Calculations on tetragonal thallium magnesium gallium sulfide (TlMgGaS4) (space group I-4) with r2SCAN+rVV10 yield a mass density of 4.19 g cm⁻³, an energy relative to the most stable decomposition products of 97 meV/atom and a cohesive energy per atom of 3.62 eV per atom.
With r²SCAN, we obtain for tetragonal yttrium iridium silicide (YIr2Si2) (space group P4/nmm) a mass density of 10.61 g cm⁻³, an energy relative to the most stable decomposition products of 28 meV/atom, a cohesive energy per atom of 6.69 eV per atom and a density of states at the Fermi energy of 0.44 per eV per atom.
Calculations on rhombohedral strontium yttrium scandium oxide (Sr3YScO6) (space group R-3c) with r²SCAN yield a mass density of 5.00 g cm⁻³ and a cohesive energy per atom of 6.15 eV per atom.
Calculations on rhombohedral zirconium thallium nitride (Zr3Tl2N2) (space group R-3m) with r²SCAN yield a mass density of 9.70 g cm⁻³, an energy relative to the most stable decomposition products of 119 meV/atom, a cohesive energy per atom of 5.47 eV per atom and a density of states at the Fermi energy of 0.60 per eV per atom.
Calculations on Y2Hf4Mo9Re3 (space group P-3m1) with GGA-PBE yield a mass density of 11.57 g cm⁻³, an energy relative to the most stable decomposition products of 21 meV/atom, a cohesive energy per atom of 6.50 eV per atom and a density of states at the Fermi energy of 0.56 per eV per atom.
With r²SCAN, we obtain for tetragonal intermetallic PdPt5Sn2 (space group I4mm) a mass density of 16.86 g cm⁻³, an energy relative to the most stable decomposition products of 0 meV/atom, a cohesive energy per atom of 5.30 eV per atom and a density of states at the Fermi energy of 0.26 per eV per atom.
With r2SCAN+rVV10, we obtain for tetragonal intermetallic ZrPtAu (space group I4mm) a mass density of 14.97 g cm⁻³, an energy relative to the most stable decomposition products of 17 meV/atom, a cohesive energy per atom of 6.21 eV per atom and a density of states at the Fermi energy of 0.35 per eV per atom.
Calculations on rhombohedral sodium lanthanum telluride (NaLaTe2) (space group R-3m) with r²SCAN yield a mass density of 4.96 g cm⁻³, an energy relative to the most stable decomposition products of -55 meV/atom and a cohesive energy per atom of 4.05 eV per atom.